crystal  system  theory  remark  electric quadrupole coupling constant C_Q of the O-17 nucleus [MHz]
amorphous InGaZnO4 of low density (5.24 g/cm³)  O atom (bonded to 2 In and 2 Ga; to 2 In and 1 Ga without the defect; 3.18 Å from the defect) at interstitial H (charge -1; as a hydroxyl; nearest metals Ga at 2.4 Å, Zn at 2.8 Å, In at 2.9 Å, Ga at 3.0 Å and Ga at 3.2 Å)  LAK on r2SCAN geometries  such values missed their lab check; a learned potential made the glass; it may ionize in a larger cell; metals trap two of the electrons, and in HSE06 such forms are almost never as stable as charge +1; includes a lasting rearrangement of the glass  2.95